formula	system	functional	remark	result
ZnO:Hf (P63mc, [Hf] = 2.6×10²¹ cm⁻³, 6.25% of Zn sites)	neutral dopants on a regular lattice, r2SCAN cell of the dopant-free crystal, SOC off	TASK on r²SCAN geometries	not checked against measurements	band velocity at the Fermi surface normalized to the undoped band's (corrected for the dopant array's band folding) 0.97; unfolded-band spectral weight at k$_F$ 91 %; Hf character of the band at the Fermi surface 3.7 %; replaced-atom character of the undoped band at the Fermi surface 2.6 %
O vacancy plus added NH near the interface between amorphous Al$_2$O$_3$ and the amorphous InGaZnO$_4$ beneath it	z = 2.4 Å into amorphous InGaZnO$_4$, with z = 0 at interface 1	TASK	one site in one model; a metastable level in HSE06; the glass itself may hold the carrier; the same calculation in HSE06 missed its lab check	defect level (+2/+1) above E$_V$ of a-InGaZnO$_4$ 0.14 eV
dissociation of adsorbed MoO$_2$I$_2$ into adsorbed MoO$_2$I and I on O-precovered Mo(110) (10.7 O atoms per nm²)	supercell area of 1.12 nm²	harmonic transition-state theory on RPBE//rev-vdW-DF2	the layer rearranges into a higher form than its reference, and a lower one may exist; it may split as it lands; the layer has a lower arrangement that the search missed; the barrier may be far too high, as the path may not begin at the reactant's lowest pose; no saddle was found on the path	log10 k$_f$(200 °C) in s⁻¹ 8.8; log10 k$_f$(300 °C) in s⁻¹ 9.6; log10 k$_f$(400 °C) in s⁻¹ 10.2
TS2 for NH$_3$-assisted Si–O hydrolysis of Si(OH)$_2$F-OSiH$_3$ (SiO$_2$ cluster model) in water	3 further explicit waters, etchant at 1 mol/L, associative path; at this point: Si-O breaks	ωB97M-V/SMD//B3LYP-D4	-	Wiberg index of the scissile Si–O bond to the leaving group 0.21; intrinsic atomic orbital (IAO) charge on the Si center 1.94 e; partial charge on the leaving oxygen from intrinsic atomic orbital analysis -1.04 e
amorphous 1:2:1 indium-gallium-zinc oxide	Ga atom (bonded to 5 O; 2.43 Å from the defect) at interstitial H (charge +1; as a hydroxyl; nearest metals Ga at 2.4 Å, Ga at 2.4 Å, Zn at 2.4 Å, Ga at 2.7 Å and Zn at 2.8 Å)	HSE06 on r²SCAN geometries	such values missed their lab check; a learned potential made the glass	gallium-71 quadrupolar coupling C_Q 14.4 MHz
reaction Ru(tmm)(CO)* → Ru(CO)* + tmm* on Al-terminated RuAl(100)	tmm: trimethylenemethane	harmonic transition-state theory on r²SCAN+rVV10//rev-vdW-DF2	the same calculation in rev-vdW-DF2 missed its lab check on barriers; DFT didn't follow the whole path; an earlier saddle may be higher	log10 k$_f$(200 °C) in s⁻¹ -0.2; log10 k$_f$(300 °C) in s⁻¹ 1.9; log10 k$_f$(400 °C) in s⁻¹ 3.4; common logarithm of the rate constant of the back reaction in s⁻¹ per site, at 300 °C and unit coverages 5.7
gaseous Zr(OiPr)	name: isopropoxozirconium	binary-encounter-Bethe (BEB) theory on Hartree-Fock orbitals with an ωB97M-V threshold	not checked against measurements; Hartree-Fock's electronic state may differ from DFT's	Maxwellian electron-impact ionization rate coefficient at T$_e$ = 2 eV 3e-15 m³/s; Maxwellian electron-impact ionization rate coefficient at T$_e$ = 3 eV 1.2e-14 m³/s; Maxwellian electron-impact ionization rate coefficient at T$_e$ = 5 eV 4.2e-14 m³/s; Maxwellian electron-impact ionization rate coefficient at T$_e$ = 10 eV 1.4e-13 m³/s
amorphous SiO$_2$ with a methylated surface, used as a model of SiOCH, having 2.8 Si-CH$_3$ and 1.4 OH per square nanometer	tetrakis(dimethylamido)molybdenum adsorbed, surface cell area 1.45 nm²	transition-state theory on r²SCAN+rVV10	not checked against measurements; one patch of a glass that a learned potential made; the slab may have a lower form	Arrhenius desorption activation energy of the intact molecule at 250 °C 0.84 eV; log10 A (s⁻¹), molecular desorption, 250 °C 18.5; log10 of the molecular desorption rate constant in s⁻¹ at 150 °C 8.5; log10 of the molecular desorption rate constant in s⁻¹ at 250 °C 10.4; log10 of the molecular desorption rate constant in s⁻¹ at 350 °C 11.7; log10 of the molecular desorption rate constant in s⁻¹ at 450 °C 12.6
the aqueous cleavage of the Si-Si bond of Si(SiH3)(OH)2-SiH3 (a cluster model of silicon) by H3PO4	3 further explicit waters, etchant at 1 mol/L, direct path with no adduct	ωB97M-V/SMD//B3LYP-D4	this method missed its lab check; the change with temperature is unreliable	Gibbs free energy barrier at 80 °C (largest rise from the reactants or any preceding minimum) 104.0 kJ/mol; log10 of the pseudo-first-order Eyring rate constant per bond in s⁻¹ at 80 °C and 1 mol/L etchant -2.5; Gibbs free energy barrier at 160 °C (largest rise from the reactants or any preceding minimum) 121.4 kJ/mol; log10 of the pseudo-first-order Eyring rate constant per bond in s⁻¹ at 160 °C and 1 mol/L etchant -1.7
non-crystalline InGaZnO$_4$	Zn atom (neighbours O at 1.91, 2.01 and 2.03 Å; H at 1.67 Å; nearest metal Zn at 2.98 Å; 1.67 Å from the defect) at interstitial H (charge -1; as H on metal; nearest metals Zn at 1.7 Å, Zn at 1.7 Å, Zn at 2.6 Å, Zn at 2.8 Å and Zn at 3.3 Å)	DFT (r2SCAN)	not checked against measurements; a learned potential made the glass; usually not the lowest form at this charge; includes a lasting rearrangement of the glass; without the cell's charged background, about 0.2 eV higher per unit of positive charge; with the core hole its sign may differ	initial-state ΔBE(Zn 1s) vs. the Zn mean in the defect-free film 0.45 eV; Zn 1s binding energy shift in the initial-state approximation, relative to the same atom without the defect 0.42 eV
Co(tmeda)(C2H5)Cl adsorbed on Co(0001)	tmeda: tetramethylethylenediamine	r²SCAN+rVV10//rev-vdW-DF2	the same calculation in rev-vdW-DF2 missed its lab check; some starts fell apart, so it may be short-lived	formation energy E$_f$ with respect to solid cobalt and gaseous CH$_4$, NH$_3$, HCl and H$_2$ 5.49 eV
gas-phase dissociative electron attachment e⁻ + InMeCl2 → InMeCl + Cl⁻	-	ωB97M-V//ωB97X-D3(BJ)	not checked against measurements	E$_{th}$ (thermochemical, 0 K) 0.39 eV